Computed values

Q: What does DD-PBE0 + transition-state theory with r2SCAN prefactors give for hydrogen interstitial (H_i) in a-InGaZnO$_4$ quenched at a rate of 3 K/ps (averaged across samples) (remark: a learned potential made the glass; the activation energy is too high, to judge by measurements)?
A: The effective activation energy of defect diffusion, charge state +1, 100 to 400 °C is 1.25 eV.